Simulation summary

Q: What does r2SCAN give for the Ho₃Cu₇Si₄ (1 1 1) surface (C2/m, #12)?
A: The surface energy σ is 1.56 J/m^2.

Task: estimate the r2SCAN result for the Sc₁₀Ga₃Te₃ (0001) surface (P-62m, #189).
Answer: surface energy σ 0.84 J/m^2

Task: estimate the r2SCAN result for the Mo₂Zn₉Ga₃ (01-11) surface (P-3m1, #164).
Answer: surface energy σ 1.25 J/m^2

Q: What does r2SCAN give for the Be₁₅GaSn₁₆P₃₂ (1 1 0) surface (P-4, #81)?
A: The surface energy σ is 0.93 J/m^2.

Q: What does r2SCAN give for the (221) surface of Fe4Ni3 (P-1)?
A: The surface energy σ is 2.29 J/m^2.

Q: What does r2SCAN give for the KPt₅ (11-20) surface (P6/mmm, #191)?
A: The surface energy σ is 1.33 J/m^2.

Task: estimate the r2SCAN result for the RuIr₂ (0 1 0) surface (Immm, #71).
Answer: surface energy σ 3.23 J/m^2

Q: What does r2SCAN give for the Zn₃SeS₂ (1 3 2) surface (Imm2, #44)?
A: The surface energy σ is 0.50 J/m^2.

Q: What does r2SCAN+rVV10 give for the (331) surface of Li2CuSb (F-43m) (remark: may be polar)?
A: The surface energy σ is 0.74 J/m^2.

Task: estimate the r2SCAN+rVV10 result for the (001) surface of MnGe2Se4 (P21/m).
Answer: surface energy σ 0.18 J/m^2

Q: What does r2SCAN give for the Ta₂V₂C₃ (10-17) surface (R-3m, #166)?
A: The surface energy σ is 1.99 J/m^2.

Task: estimate the r2SCAN+rVV10 result for the (33-1) surface of CdZn2Te3 (Cc).
Answer: surface energy σ 0.41 J/m^2